Relaxed structures from a DFT study of interstitial C near the interface of Al2O3 on 4H-SiC(0001)

They can include metastable forms and reference structures, such as a clean host or a free molecule. Learned potentials proposed many of the starting structures, and made any amorphous part.

A periodic cell (Al50C76H4O81Si75, charge +1, net moment 1 μB), relaxed in r2SCAN:
286
Lattice="11.0974 0 0 -0.4268 11.0892 0 0.2194 0.2714 24.2736" pbc="T T T"
C 8.164 0.776 0.117
C 10.314 3.058 0.21
C 7.302 3.725 0.203
C 4.269 4.418 0.163
C 6.471 6.637 0.215
C 0.425 8.188 0.2
C 5.572 9.608 0.174
C 0.044 0.068 0.288
C 5.16 1.492 0.3
C 3.416 7.492 0.263
C 8.663 8.894 0.254
C 2.573 10.455 0.279
C 2.201 2.316 0.367
C 1.28 5.216 0.368
C 9.447 5.959 0.415
Si 4.724 6.17 0.747
Si 6.471 0.244 0.794
Si 8.594 2.499 0.778
Si 5.594 3.246 0.821
Si 6.877 8.381 0.779
Si 8.985 10.662 0.848
Si 0.445 1.818 0.871
Si 7.717 5.429 0.886
Si 1.69 6.997 0.853
Si 3.909 9.186 0.89
Si 0.859 9.876 0.877
Si 3.478 1.05 0.972
Si 2.626 4.035 0.988
Si 10.693 4.719 1.037
Si 9.901 7.679 0.974
C 6.456 0.277 2.718
C 8.588 2.499 2.714
C 5.587 3.243 2.728
C 4.716 6.21 2.687
C 6.891 8.422 2.702
C 9.009 10.648 2.75
C 3.459 1.037 2.817
C 0.478 1.781 2.768
C 2.606 4.006 2.834
C 7.715 5.451 2.774
C 1.736 6.95 2.763
C 9.868 7.688 2.83
C 3.876 9.184 2.768
C 0.901 9.905 2.772
C 10.706 4.721 2.87
Si 6.88 2.009 3.349
Si 5.99 4.973 3.35
Si 5.172 7.929 3.344
Si 1.742 0.537 3.408
Si 9.856 1.282 3.385
Si 3.899 2.768 3.416
Si 0.9 3.488 3.439
Si 8.982 4.212 3.408
Si 3.029 5.742 3.398
Si 0.047 6.46 3.441
Si 8.144 7.188 3.383
Si 2.174 8.672 3.401
Si 10.285 9.423 3.406
Si 7.303 10.143 3.367
Si 4.332 10.891 3.401
C 5.976 4.971 5.238
C 1.748 0.536 5.302
C 9.859 1.282 5.295
C 6.873 2.015 5.266
C 3.887 2.756 5.302
C 0.905 3.484 5.316
C 8.992 4.227 5.296
C 3.022 5.726 5.297
C 0.045 6.455 5.321
C 8.141 7.194 5.276
C 5.167 7.932 5.263
C 2.178 8.67 5.301
C 10.287 9.424 5.299
C 7.301 10.146 5.276
C 4.319 10.89 5.293
Si 7.674 5.459 5.839
Si 6.453 0.29 5.904
Si 3.459 1.03 5.913
Si 0.471 1.763 5.931
Si 8.572 2.507 5.916
Si 5.595 3.25 5.894
Si 2.611 3.993 5.92
Si 10.72 4.715 5.899
Si 4.729 6.214 5.9
Si 1.749 6.95 5.936
Si 9.852 7.697 5.897
Si 6.87 8.427 5.909
Si 3.891 9.164 5.912
Si 0.899 9.9 5.926
Si 9.002 10.645 5.92
C 7.645 5.456 7.692
C 6.45 0.292 7.797
C 3.461 1.032 7.799
C 0.477 1.767 7.824
C 8.575 2.515 7.821
C 5.596 3.253 7.788
C 2.611 3.989 7.811
C 10.727 4.715 7.79
C 4.723 6.216 7.796
C 1.746 6.944 7.834
C 9.85 7.679 7.791
C 6.873 8.429 7.813
C 3.89 9.168 7.812
C 0.9 9.89 7.817
C 9.005 10.64 7.82
Si 9.358 5.915 8.188
Si 8.144 0.785 8.443
Si 5.173 1.529 8.414
Si 2.195 2.264 8.44
Si 10.29 3.003 8.438
Si 7.291 3.763 8.421
Si 4.323 4.486 8.422
Si 1.337 5.214 8.448
Si 6.425 6.705 8.421
Si 3.454 7.45 8.446
Si 2.611 10.404 8.443
Si 10.723 11.123 8.441
Si 0.459 8.166 8.453
Si 8.582 8.908 8.461
Si 5.598 9.662 8.454
C 9.044 5.885 9.955
C 8.137 0.809 10.346
C 5.185 1.548 10.29
C 10.31 3.016 10.338
C 4.36 4.484 10.323
C 6.377 6.742 10.324
C 3.445 7.466 10.348
C 2.637 10.433 10.347
C 10.739 11.117 10.334
C 2.219 2.273 10.359
C 7.305 3.792 10.364
C 1.441 5.194 10.363
C 0.514 8.197 10.362
C 8.595 8.93 10.371
C 5.602 9.673 10.361
C 9.982 6.145 10.837
Si 0.502 1.75 10.917
Si 8.578 2.537 10.917
Si 5.617 3.248 10.925
Si 2.699 3.979 10.948
Si 4.708 6.23 10.943
Si 9.003 10.688 10.942
Si 6.42 0.309 10.985
Si 3.509 1.062 10.964
Si 7.563 5.541 11.04
Si 1.775 6.936 10.982
Si 6.861 8.438 11.01
Si 3.897 9.179 10.962
Si 0.956 9.921 10.973
Si 10.957 4.606 11.099
Si 9.957 7.935 11.179
H 0.521 1.721 12.394
H 4.697 6.192 12.435
O 6.203 0.369 12.615
O 3.652 1.151 12.638
O 8.469 2.49 12.579
O 5.613 3.199 12.596
O 2.799 4.016 12.632
O 8.018 5.803 12.589
O 1.814 6.884 12.642
O 6.88 8.32 12.61
O 3.794 9.266 12.611
O 0.958 9.718 12.609
O 9.076 10.784 12.575
O 10.727 4.519 12.657
O 9.761 8.051 12.794
Al 4.278 10.827 13.49
Al 4.008 2.894 13.584
Al 8.071 7.514 13.61
Al 9.399 4.055 13.731
Al 2.008 8.513 13.7
Al 9.565 1.068 13.792
Al 6.901 2.376 13.767
Al 10.116 9.512 13.848
Al 2.567 5.429 13.959
O 10.336 2.601 14.223
O 10.493 11.169 14.46
O 7.959 1.058 14.619
O 5.154 1.957 14.643
O 7.742 3.809 14.575
O 2.743 10.147 14.609
O 3.95 4.406 14.738
O 2.876 7.103 14.732
O 8.593 9.026 14.689
O 0.471 8.829 14.819
O 2.077 1.703 14.867
Al 1.125 11.07 14.897
O 1.286 4.565 14.992
Al 0.744 2.813 15.098
O 9.776 5.246 15.054
O 5.183 10.46 15.136
O 7.639 6.847 15.248
Al 7.948 5.159 15.741
Al 6.703 11.189 15.796
Al 0.144 5.511 16.002
Al 3.853 9.626 16.078
Al 4.758 1.407 16.264
Al 8.122 8.42 16.286
Al 4.459 4.424 16.429
Al 2.849 7.185 16.497
O 0.982 6.916 16.628
O 0.613 10.72 16.642
O 11.001 2.416 16.667
Al 0.386 8.642 16.657
O 6.257 4.406 16.755
O 4.55 8.012 16.822
O 6.417 1.406 16.898
O 2.333 8.906 16.869
O 7.357 10.042 16.948
O 3.497 11.139 17.024
O 4.071 2.805 17.145
O 9.702 8.482 17.163
O 8.903 5.083 17.319
O 3.264 5.557 17.272
Al 0.257 0.976 17.61
Al 6.867 2.966 17.703
O 0.355 4.733 17.66
O 7.288 7.453 17.729
Al 10.056 3.588 17.772
Al 1.95 10.482 17.861
O 8.548 2.64 18.097
Al 5.622 7.785 18.226
O 1.879 1.137 18.393
Al 1.895 5.189 18.43
Al 8.649 6.488 18.372
Al 3.31 2.151 18.6
O 0.583 9.07 18.614
O 9.68 11.225 18.567
Al 7.107 10.324 18.72
O 5.533 9.486 18.906
Al 9.901 9.098 18.999
O 10.657 2.606 19.232
O 2.401 3.584 19.219
Al 9.159 1.467 19.41
O 6.164 3.467 19.356
O 9.824 7.251 19.429
O 2.681 10.033 19.371
O 4.619 1.194 19.474
O 5.355 6.461 19.52
O 7.374 0.829 19.564
O 8.181 9.303 19.622
O 1.699 6.457 19.688
Al 4.301 10.476 19.689
O 8.134 5.51 19.765
Al 1.786 8.428 19.829
Al 6.473 5.122 19.948
Al 1.034 2.841 20.115
Al 5.933 2.05 20.455
O 3.4 8.154 20.583
Al 9.435 6.287 20.927
O 10.207 9.702 20.945
O 1.522 1.366 21.043
Al 4.418 6.902 21.068
O 9.622 1.17 21.206
O 0.677 4.187 21.176
Al 1.502 5.82 21.43
Al 8.517 9.183 21.415
O 4.514 10.344 21.449
Al 11.158 0.265 21.484
O 1.368 9.077 21.516
O 4.424 2.558 21.596
O 3.417 5.477 21.599
O 11.02 6.843 21.739
O 8.281 7.393 21.713
O 7.207 2.34 21.792
O 6.444 5.145 21.782
O 5.73 7.885 21.852
O 9.25 4.686 22.009
Al 3.024 9.336 22.035
O 7.271 10.363 21.966
Al 2.992 1.437 22.122
Al 8.262 0.943 22.38
Al 7.658 3.956 22.514
Al -0.005 8.522 22.525
Al 5.756 9.602 22.484
Al 3.934 4.064 22.605
Al 6.881 6.784 22.564
Al 10.842 4.191 22.723
O 2.744 10.954 23.031
O 0.383 0.331 23.139
O 3.509 8.029 23.107
O 9.364 9.144 23.114
O 2.6 2.813 23.167
O 1.226 5.245 23.214
H 5.353 1.748 23.48
H 9.721 6.279 23.602

A periodic cell (Al50C76H4O81Si75, charge +1, net moment 1 μB), relaxed in r2SCAN:
286
Lattice="11.0974 0 0 -0.4268 11.0892 0 0.2194 0.2714 24.2736" pbc="T T T"
C 8.16 0.765 0.117
C 10.308 3.044 0.207
C 7.296 3.714 0.207
C 4.262 4.406 0.167
C 6.465 6.623 0.218
C 0.42 8.175 0.201
C 5.569 9.596 0.173
C 0.04 0.056 0.287
C 5.156 1.481 0.301
C 3.41 7.476 0.257
C 8.66 8.881 0.253
C 2.568 10.443 0.277
C 2.196 2.303 0.364
C 1.272 5.201 0.366
C 9.44 5.945 0.417
Si 6.467 0.231 0.792
Si 8.588 2.487 0.779
Si 5.588 3.235 0.825
Si 4.72 6.154 0.75
Si 6.872 8.366 0.779
Si 8.98 10.648 0.845
Si 0.441 1.805 0.868
Si 7.711 5.415 0.891
Si 1.684 6.98 0.852
Si 3.904 9.17 0.884
Si 0.854 9.862 0.877
Si 3.473 1.037 0.969
Si 2.619 4.02 0.989
Si 10.685 4.704 1.038
Si 9.895 7.663 0.975
C 6.449 0.256 2.713
C 8.582 2.481 2.713
C 5.581 3.228 2.735
C 4.712 6.187 2.692
C 6.885 8.4 2.703
C 9.003 10.625 2.745
C 3.452 1.018 2.814
C 0.474 1.763 2.765
C 2.596 3.985 2.836
C 7.711 5.432 2.778
C 1.728 6.928 2.763
C 9.86 7.665 2.832
C 3.868 9.163 2.762
C 0.893 9.884 2.77
C 10.697 4.7 2.87
Si 6.872 1.987 3.345
Si 5.164 7.908 3.342
Si 1.736 0.516 3.405
Si 9.853 1.259 3.373
Si 3.89 2.748 3.416
Si 0.889 3.469 3.444
Si 8.975 4.194 3.414
Si 5.994 4.956 3.366
Si 3.024 5.719 3.399
Si 0.038 6.436 3.446
Si 8.138 7.164 3.39
Si 2.166 8.649 3.398
Si 10.279 9.397 3.406
Si 7.296 10.121 3.362
Si 4.323 10.869 3.396
C 1.741 0.506 5.299
C 9.858 1.247 5.272
C 6.863 1.984 5.256
C 3.876 2.731 5.3
C 0.89 3.462 5.323
C 8.984 4.199 5.301
C 5.992 4.953 5.267
C 3.018 5.698 5.296
C 0.033 6.424 5.327
C 8.133 7.167 5.287
C 5.154 7.906 5.259
C 2.167 8.641 5.296
C 10.278 9.387 5.3
C 7.29 10.117 5.269
C 4.306 10.862 5.288
Si 6.44 0.262 5.894
Si 3.45 1.002 5.912
Si 0.463 1.734 5.921
Si 8.572 2.465 5.889
Si 5.587 3.223 5.886
Si 2.597 3.966 5.921
Si 10.697 4.691 5.928
Si 7.7 5.441 5.893
Si 4.724 6.187 5.903
Si 1.739 6.918 5.93
Si 9.841 7.658 5.916
Si 6.855 8.397 5.903
Si 3.877 9.136 5.906
Si 0.889 9.868 5.922
Si 8.995 10.616 5.901
C 6.43 0.256 7.788
C 3.45 1.001 7.803
C 0.47 1.725 7.811
C 8.578 2.451 7.767
C 5.588 3.222 7.771
C 2.596 3.96 7.812
C 10.697 4.683 7.817
C 7.702 5.433 7.777
C 4.717 6.186 7.799
C 1.73 6.905 7.82
C 9.833 7.647 7.808
C 6.848 8.39 7.808
C 3.866 9.136 7.812
C 0.888 9.851 7.816
C 8.992 10.607 7.792
Si 8.13 0.739 8.418
Si 5.163 1.504 8.407
Si 2.179 2.234 8.436
Si 10.275 2.946 8.423
Si 7.31 3.697 8.357
Si 4.309 4.455 8.412
Si 9.397 5.915 8.413
Si 6.427 6.649 8.436
Si 3.428 7.415 8.438
Si 0.44 8.12 8.444
Si 8.558 8.887 8.42
Si 5.569 9.63 8.436
Si 2.587 10.374 8.445
Si 10.707 11.084 8.423
Si 1.308 5.179 8.451
C 7.399 3.724 10.232
C 8.11 0.723 10.321
C 5.18 1.558 10.287
C 10.28 2.919 10.319
C 4.316 4.472 10.314
C 9.329 5.804 10.308
C 6.297 6.788 10.306
C 3.362 7.44 10.348
C 0.399 8.085 10.349
C 8.537 8.901 10.319
C 10.709 11.066 10.311
C 2.192 2.249 10.353
C 1.307 5.163 10.364
C 5.532 9.675 10.37
C 2.576 10.399 10.359
C 8.117 4.928 10.78
Si 0.48 1.705 10.9
Si 8.57 2.428 10.884
Si 5.654 3.279 10.889
Si 2.614 3.971 10.946
Si 4.646 6.221 10.891
Si 6.814 8.46 10.868
Si 0.867 9.829 10.943
Si 8.988 10.625 10.914
Si 6.388 0.301 10.975
Si 3.485 1.054 10.959
Si 10.685 4.645 10.955
Si 1.688 6.878 10.983
Si 9.784 7.651 10.996
Si 3.826 9.15 10.965
Si 7.311 6.142 11.778
H 0.504 1.663 12.376
H 4.727 6.164 12.4
O 7.043 7.814 12.446
O 8.411 2.405 12.542
O 10.583 4.722 12.538
O 6.175 0.288 12.601
O 3.651 1.164 12.633
O 5.661 3.25 12.572
O 2.784 4.021 12.626
O 1.817 6.852 12.648
O 3.749 9.234 12.621
O 0.864 9.646 12.587
O 9.072 10.727 12.552
O 9.753 7.92 12.653
O 8.105 5.818 13.164
Al 4.237 10.832 13.479
Al 4.031 2.944 13.56
Al 9.577 1.107 13.734
Al 9.382 4.221 13.723
Al 1.992 8.5 13.702
Al 10.232 9.519 13.693
Al 6.943 2.414 13.782
Al 8.308 7.515 13.81
Al 2.549 5.463 13.934
O 10.332 2.692 14.118
O 10.549 11.208 14.363
O 7.98 1.052 14.608
O 5.173 2.004 14.623
O 2.714 10.198 14.59
O 7.779 3.789 14.652
O 3.959 4.454 14.716
O 2.879 7.133 14.736
O 8.722 9.031 14.671
O 0.462 8.778 14.797
O 2.082 1.789 14.871
Al 1.141 11.172 14.909
O 1.274 4.614 14.97
Al 0.712 2.87 15.054
O 9.793 5.316 15.115
O 5.171 10.483 15.128
O 7.67 6.947 15.417
Al 7.942 5.197 15.784
Al 6.688 11.238 15.795
Al 0.175 5.552 16.026
Al 3.84 9.669 16.08
Al 4.747 1.456 16.243
Al 8.156 8.496 16.335
Al 4.454 4.465 16.416
Al 2.855 7.221 16.503
O 10.963 2.443 16.618
Al 0.387 8.678 16.636
O 0.6 10.765 16.622
O 1.001 6.951 16.671
O 6.251 4.454 16.757
O 4.541 8.049 16.843
O 2.326 8.953 16.847
O 6.407 1.448 16.884
O 7.363 10.087 16.934
O 3.478 11.192 17.003
O 4.069 2.847 17.132
O 9.724 8.548 17.183
O 3.265 5.587 17.268
O 8.883 5.098 17.359
Al 0.241 1.028 17.605
Al 6.867 3.005 17.699
O 0.364 4.744 17.66
Al 10.047 3.613 17.757
O 7.294 7.527 17.814
Al 1.933 10.515 17.862
O 8.543 2.659 18.1
Al 5.613 7.813 18.253
O 1.872 1.174 18.383
Al 1.901 5.214 18.435
Al 8.627 6.51 18.405
Al 3.315 2.177 18.586
O 0.597 9.11 18.616
O 9.679 11.249 18.56
Al 7.112 10.346 18.724
O 5.536 9.523 18.907
Al 9.915 9.128 19.009
O 10.675 2.607 19.195
O 2.41 3.607 19.218
Al 9.158 1.485 19.406
O 6.16 3.489 19.353
O 9.824 7.272 19.438
O 2.686 10.063 19.362
O 4.621 1.218 19.464
O 5.34 6.476 19.535
O 7.372 0.851 19.562
O 8.194 9.344 19.631
O 1.701 6.477 19.696
Al 4.303 10.502 19.695
O 8.125 5.527 19.792
Al 1.794 8.451 19.827
Al 6.461 5.14 19.96
Al 1.041 2.849 20.101
Al 5.935 2.068 20.449
O 3.414 8.181 20.57
Al 9.434 6.3 20.938
O 10.216 9.718 20.949
O 1.522 1.375 21.038
Al 4.405 6.916 21.088
O 9.625 1.194 21.202
O 0.666 4.189 21.165
Al 1.492 5.823 21.434
Al 8.522 9.196 21.418
Al 11.158 0.282 21.484
O 1.374 9.074 21.516
O 4.516 10.363 21.454
O 4.423 2.564 21.596
O 3.407 5.484 21.606
O 11.017 6.847 21.746
O 8.276 7.407 21.718
O 7.206 2.351 21.791
O 6.433 5.153 21.793
O 5.728 7.898 21.859
O 9.245 4.691 22.016
Al 3.028 9.34 22.038
O 7.275 10.376 21.966
Al 2.993 1.437 22.118
Al 8.262 0.956 22.378
Al 7.652 3.964 22.518
Al -0.002 8.527 22.528
Al 5.763 9.614 22.483
Al 3.928 4.066 22.606
Al 6.877 6.792 22.567
Al 10.837 4.18 22.72
O 2.737 10.952 23.029
O 0.382 0.326 23.137
O 3.498 8.01 23.096
O 9.367 9.145 23.114
O 2.596 2.809 23.165
O 1.217 5.232 23.212
H 5.351 1.743 23.481
H 9.713 6.265 23.604

A periodic cell (Al50C76H4O81Si75, charge +1, net moment 1 μB), relaxed in r2SCAN:
286
Lattice="11.0974 0 0 -0.4268 11.0892 0 0.2194 0.2714 24.2736" pbc="T T T"
C 8.155 0.775 0.118
C 10.304 3.058 0.21
C 7.292 3.724 0.206
C 4.259 4.416 0.171
C 6.463 6.633 0.217
C 0.417 8.185 0.203
C 5.565 9.606 0.177
C 0.036 0.065 0.291
C 5.15 1.492 0.307
C 3.407 7.489 0.273
C 8.655 8.89 0.251
C 2.566 10.453 0.282
C 2.192 2.314 0.37
C 1.271 5.215 0.378
C 9.436 5.955 0.42
Si 6.461 0.242 0.796
Si 8.583 2.498 0.782
Si 5.584 3.245 0.83
Si 4.716 6.166 0.755
Si 6.868 8.376 0.783
Si 8.975 10.659 0.847
Si 0.435 1.817 0.872
Si 7.707 5.425 0.895
Si 1.68 6.993 0.864
Si 3.9 9.182 0.894
Si 0.851 9.873 0.881
Si 3.467 1.048 0.977
Si 2.614 4.032 0.997
Si 10.681 4.716 1.046
Si 9.891 7.675 0.978
C 6.44 0.271 2.719
C 8.572 2.496 2.719
C 5.573 3.24 2.741
C 4.704 6.199 2.698
C 6.876 8.412 2.705
C 8.993 10.642 2.747
C 3.444 1.031 2.822
C 0.463 1.777 2.771
C 2.588 3.997 2.844
C 7.702 5.444 2.783
C 1.72 6.941 2.773
C 9.852 7.68 2.835
C 3.861 9.177 2.772
C 0.887 9.898 2.773
C 10.688 4.714 2.878
Si 5.154 7.92 3.348
Si 1.726 0.531 3.41
Si 9.841 1.276 3.382
Si 6.864 2.001 3.355
Si 3.882 2.761 3.425
Si 8.967 4.208 3.423
Si 5.984 4.968 3.372
Si 3.014 5.732 3.408
Si 8.128 7.178 3.393
Si 2.157 8.662 3.406
Si 10.269 9.416 3.405
Si 7.286 10.135 3.366
Si 4.314 10.883 3.405
Si 0.879 3.484 3.454
Si 0.029 6.451 3.454
C 1.727 0.525 5.303
C 9.84 1.274 5.287
C 6.853 2 5.27
C 3.865 2.745 5.309
C 0.875 3.481 5.336
C 8.972 4.219 5.316
C 5.978 4.966 5.273
C 3.004 5.71 5.306
C 0.018 6.444 5.335
C 8.12 7.184 5.287
C 5.141 7.918 5.264
C 2.153 8.653 5.304
C 10.265 9.416 5.293
C 7.276 10.133 5.272
C 4.294 10.875 5.297
Si 6.428 0.275 5.906
Si 3.436 1.015 5.919
Si 0.449 1.752 5.934
Si 8.554 2.492 5.916
Si 5.575 3.236 5.899
Si 2.585 3.978 5.934
Si 10.685 4.713 5.944
Si 7.683 5.459 5.897
Si 4.709 6.199 5.909
Si 1.725 6.93 5.944
Si 9.828 7.693 5.905
Si 6.841 8.413 5.904
Si 3.863 9.147 5.914
Si 0.876 9.886 5.923
Si 8.978 10.639 5.906
C 6.416 0.268 7.798
C 3.432 1.009 7.808
C 0.452 1.746 7.824
C 8.555 2.492 7.813
C 5.572 3.233 7.785
C 2.582 3.966 7.826
C 10.682 4.712 7.848
C 7.682 5.46 7.783
C 4.697 6.194 7.806
C 1.712 6.911 7.839
C 9.818 7.701 7.78
C 6.829 8.41 7.805
C 3.85 9.141 7.814
C 0.873 9.869 7.812
C 8.97 10.641 7.796
Si 8.109 0.77 8.438
Si 5.143 1.506 8.416
Si 7.273 3.731 8.401
Si 4.296 4.46 8.427
Si 9.396 5.984 8.376
Si 6.394 6.687 8.423
Si 0.425 8.142 8.443
Si 8.529 8.926 8.429
Si 2.574 10.379 8.446
Si 10.689 11.097 8.424
Si 2.164 2.237 8.451
Si 10.267 2.975 8.457
Si 1.297 5.18 8.479
Si 3.412 7.42 8.454
Si 5.551 9.636 8.45
C 9.154 6.225 10.185
C 8.08 0.791 10.342
C 5.145 1.513 10.292
C 10.291 2.897 10.344
C 7.287 3.743 10.311
C 4.327 4.445 10.324
C 6.319 6.697 10.349
C 0.403 8.103 10.35
C 8.482 9 10.32
C 10.694 11.045 10.305
C 2.181 2.228 10.376
C 1.365 5.133 10.392
C 3.368 7.414 10.356
C 5.528 9.625 10.36
C 2.567 10.38 10.357
Si 7.607 5.491 10.802
Si 0.472 1.647 10.919
Si 8.554 2.492 10.909
Si 5.596 3.215 10.921
Si 0.871 9.823 10.939
Si 8.952 10.684 10.922
Si 6.371 0.264 10.973
Si 3.468 1.015 10.969
Si 2.667 3.941 10.965
Si 4.646 6.189 10.951
Si 1.681 6.871 10.997
Si 9.755 7.826 10.961
Si 6.807 8.41 10.98
Si 3.823 9.126 10.963
Si 10.999 4.387 11.241
C 9.718 5.604 11.346
O 8.618 5.361 12.28
H 0.48 1.566 12.392
H 4.642 6.156 12.443
O 6.164 0.265 12.596
O 3.632 1.104 12.643
O 8.478 2.475 12.572
O 5.614 3.165 12.592
O 2.824 3.995 12.641
O 9.648 8.002 12.642
O 6.854 8.203 12.587
O 3.715 9.204 12.621
O 0.857 9.621 12.585
O 9.072 10.754 12.558
O 1.788 6.834 12.659
O -0.006 4.053 12.795
Al 4.252 10.784 13.478
Al 3.961 2.854 13.619
Al 9.469 3.971 13.671
Al 8.13 7.856 13.675
Al 2.013 8.462 13.692
Al 10.3 9.499 13.696
Al 9.568 0.99 13.818
Al 6.912 2.426 13.774
Al 2.578 5.416 13.96
O 10.224 2.512 14.395
O 10.615 11.159 14.361
O 7.748 3.891 14.505
O 7.924 1.053 14.591
O 2.722 10.177 14.595
O 5.161 1.952 14.653
O 3.964 4.402 14.745
O 2.904 7.099 14.732
O 8.717 9.187 14.694
O 2.131 1.82 14.807
O 0.469 8.696 14.784
Al 1.201 11.195 14.898
Al 0.729 2.872 15.049
O 1.326 4.596 15.05
O 9.848 5.24 14.959
O 5.189 10.416 15.115
O 7.757 6.944 15.17
Al 8.075 5.233 15.641
Al 6.672 11.209 15.784
Al 0.157 5.533 16.015
Al 3.856 9.633 16.07
Al 4.759 1.444 16.283
Al 8.194 8.51 16.294
Al 4.47 4.437 16.435
Al 2.869 7.186 16.497
Al 0.417 8.646 16.618
O 0.649 10.758 16.603
O 11.1 2.454 16.692
O 1.009 6.922 16.664
O 6.257 4.419 16.759
O 4.56 8.025 16.827
O 2.341 8.918 16.839
O 6.422 1.422 16.901
O 7.38 10.081 16.929
O 3.503 11.154 17
O 4.066 2.822 17.163
O 8.967 5.148 17.241
O 9.748 8.521 17.16
O 3.285 5.571 17.288
Al 0.293 0.995 17.611
Al 6.883 2.997 17.691
O 0.36 4.766 17.688
O 7.324 7.486 17.68
Al 10.098 3.599 17.767
Al 1.963 10.481 17.858
O 8.572 2.683 18.076
Al 5.656 7.803 18.21
Al 8.677 6.512 18.341
O 1.903 1.125 18.412
Al 1.909 5.208 18.436
Al 3.316 2.162 18.619
O 0.613 9.109 18.607
O 9.7 11.25 18.553
Al 7.131 10.352 18.711
O 5.565 9.505 18.897
Al 9.933 9.123 19.002
O 10.667 2.623 19.242
O 2.404 3.594 19.231
O 2.723 10.018 19.347
Al 9.176 1.492 19.402
O 6.182 3.479 19.355
O 9.841 7.274 19.416
O 7.401 0.855 19.548
O 4.637 1.199 19.475
O 5.39 6.484 19.51
O 8.202 9.322 19.604
O 8.164 5.512 19.718
O 1.71 6.475 19.696
Al 4.328 10.48 19.693
Al 1.807 8.438 19.827
Al 6.5 5.136 19.932
Al 1.038 2.86 20.131
Al 5.938 2.069 20.455
O 3.413 8.156 20.596
Al 9.445 6.297 20.909
O 10.214 9.714 20.941
O 1.524 1.378 21.051
Al 4.436 6.902 21.059
O 9.626 1.181 21.204
O 0.677 4.206 21.183
Al 1.508 5.835 21.438
Al 8.521 9.189 21.403
Al 11.16 0.277 21.486
O 1.376 9.085 21.511
O 4.52 10.348 21.453
O 4.423 2.566 21.596
O 3.427 5.482 21.597
O 11.021 6.851 21.737
O 8.278 7.397 21.686
O 7.209 2.346 21.793
O 6.462 5.158 21.765
O 5.733 7.891 21.86
O 9.246 4.697 22.002
Al 3.031 9.333 22.043
O 7.273 10.368 21.956
Al 2.996 1.438 22.128
Al 8.264 0.949 22.378
Al 7.658 3.963 22.515
Al -0.002 8.531 22.526
Al 5.762 9.607 22.488
Al 3.927 4.068 22.61
Al 6.89 6.79 22.563
Al 10.837 4.207 22.727
O 2.745 10.954 23.034
O 0.377 0.313 23.141
O 3.499 8.024 23.118
O 9.357 9.134 23.109
O 2.597 2.813 23.171
O 1.225 5.253 23.221
H 5.345 1.753 23.486
H 9.707 6.275 23.606
